Simulation summary

HSE06-D3(BJ)//r2SCAN+rVV10 run on amorphous HfO2 with 6.7 OH per nm², inhibitor layer of 1-hexyne (bound by BuCCH + OH* → C6H9* + H2O), 1.19 nm² cell (remark: r2SCAN+rVV10 missed its lab check on layers' densities and losses; one patch of a glass that a learned potential made; the full layer is unfavourable at 200 °C and 100 Pa) finished: saturated surface coverage, with filling stopped when sites run out or the energy gain per further molecule is more than 0.7 eV below that of the first = 5.0 molecules per nm²
harmonic transition-state theory on r2SCAN+rVV10//rev-vdW-DF2 run on *Rh(C2H5)Cl2 → *Rh(C2H4)Cl2 + *H on the Al/Rh-terminated RhAl(110) facet (remark: the same calculation in rev-vdW-DF2 missed its lab check on barriers) finished: decadic logarithm of the forward rate coefficient in s⁻¹ at 200 °C = 5.4, decadic logarithm of the forward rate coefficient in s⁻¹ at 300 °C = 6.8, decadic logarithm of the forward rate coefficient in s⁻¹ at 400 °C = 7.8, log10 of the reverse rate constant in s⁻¹ at 300 °C, per site at unit coverages = 3.0
LAK on r2SCAN geometries run on amorphous phase of InGaZnO4 (3 K/ps quench), Zn atom (bonded to 4 O; 2.68 Å from the defect) at an O vacancy holding one H (charge -1; as H on metal; the missing O was bonded to 3 In; nearest metals In at 1.6 Å, In at 2.1 Å, In at 2.2 Å, Ga at 2.9 Å and Ga at 3.5 Å) (remark: such values missed their lab check; a learned potential made the glass; metals trap two of the electrons, and in HSE06 such forms are almost never as stable as charge +1) finished: C_Q(⁶⁷Zn) = -18.2 MHz
LAK on r2SCAN geometries run on amorphous In-Ga-Zn oxide (In:Ga:Zn = 4:2:3), In atom (neighbours O at 2.10, 2.11, 2.13, 2.15 and 2.26 Å; nearest metal Ga at 3.10 Å; 2.26 Å from the defect) at an O vacancy (charge +2; the missing O was bonded to 4 In; nearest metals In at 2.3 Å, In at 2.3 Å, In at 2.6 Å, In at 2.6 Å and In at 3.3 Å) (remark: such values missed their lab check, which had only other elements; a learned potential made the glass) finished: ¹¹⁵In quadrupole coupling C_Q (eQV_zz/h) = -228 MHz, quadrupolar asymmetry parameter ηQ = 0.24
GGA-PBEsol run on clean Si(001)-2×1, band of the Ge-Si stretch of SiH2 bonded to C and Ge (mixed with the motion of the slab's own bonds; one mode per cell) at the reacting site after the step SiH3CH3(g) → SiH2CH3* + H* (at the two atoms of one dimer (bare Si and bare Ge)), 2.4 nm² cell (remark: the product may have lower forms) finished: harmonic frequency ω = 345 cm-1
r2SCAN meta-GGA run on interstitial H in a stack of amorphous SiO2 between Ru(0001) electrodes with 1.1 more O per nm², 1.1 Å from the electrode's outer plane at interface 1, 10.5×10¹³ per cm² (remark: one site in one model; only one void was searched; not checked against measurements) finished: defect formation energy for electrons exchanged with the electrode Fermi level, with respect to H2 molecules = -0.66 eV
r2SCAN-D4//ωB97X-D3(BJ) run on electron-induced cleavage of a free Ta(SH)5 molecule into neutral Ta(SH)4, the SH⁺ fragment ion and 2 outgoing electrons (remark: not checked against measurements) finished: Eth (thermochemical, 0 K) = 12.92 eV
r2SCAN meta-GGA run on monoclinic zirconia (P21/c), substitutional Sr impurity at the Zr site finished: d_min(Sr–O), q = -1 = 2.29 angstrom, displacement of Sr from the lattice site in charge state -1 = 0.17 angstrom
HSE06-D3//r2SCAN+rVV10 run on Ta(NMe2)5 adsorbed on hydroxylated anatase TiO2(001), with 4.7 terminal OH per nm², coverage 0.78 per nm², reacted: TaC10H31N5 (with H from the surface, on O) (remark: not checked against measurements; the real surface's reconstruction is left out; other products may be lower) finished: adsorption energy of the reacted state relative to the gas-phase molecule (negative if exothermic) = -1.99 eV
HSE06 on r2SCAN geometries run on single interstitial Na atom in a-Si4O5N2, charge +1, mean over cells (remark: not checked against measurements; a learned potential made the glass) finished: overall barrier to travel 10 Å from the most stable position = 0.90 eV
optB86b-vdW run on antiparallel bilayer of WSe2 midway between AbA BaB and AbA CbC stacking, sites lettered from the bottom, anions in capitals (remark: not checked against measurements; sensitive to the choice of valence shells) finished: energy difference ΔE with respect to the AbA BaB stacking order = 25.50 meV per unit cell, vdW gap d_vdW (atomic plane to atomic plane) = 3.342 angstrom
r2SCAN-D4//PBE0-D3(BJ) run on gas-phase reaction NbCl3 → NbCl2 + Cl (remark: not checked against measurements) finished: heat of reaction, ΔH, at 298 K = 426.9 kJ/mol